ScZr₄In₅ in P4/mmm by r2SCAN+D3(BJ) -> near-Fermi-level density of states (DOS, window half-width ≈ 0.2 eV) 0.680 states/eV per atom